Computed values

[r2SCAN+rVV10] Cs3As2Br9 in P-3m1: elongation of the Wulff shape = 1, Wulff shape flatness = 1.28, percentage of total facet area from the dominant form in the equilibrium morphology = 41 %, Wulff-averaged surface energy = 0.19 J/m2, ΔEf (5 nm particle) = -1.187 eV per atom
[DFT-r2SCAN] Al2Pd5Si in Pbam, (201) slab: surface formation energy = 1.40 J/m2